Crystal & Symmetry & Functional & Volume [Å³/atom] \\
\hline
MgZnS2 & P3m1 & MACE-MPA-0+D3(BJ) (machine-learned potential) & 20.9 \\